{"compound": "trigonal In4Bi", "space_group": "P-3m1", "system": "ε_[1-100] = -1.6%, uniaxial", "method": "GGA-PBEsol", "density of electronic states g(E) within roughly 0.2 eV on either side of the Fermi level [states/eV per atom]": 0.435, "total energy per atom referenced to zero strain [meV atom⁻¹]": 0.562, "uniaxial tensile stress (negative in compression) [GPa]": -0.420}